Crystal, System, Functional, Remark, Effective Hubbard correlation energy U of the defect at charge 0 [eV]
"a C dangling bond (backed by three Si, a C adatom on the hollow site) near the interface of SiO2 on the polar faces of 4H-SiC (model 4)", "0.4 Å into the amorphous SiO2 from interface 1, the Si face, (0001), of 4H-SiC against SiO2", TASK, one site in one model; the same calculation in HSE06 missed its lab check, 1.87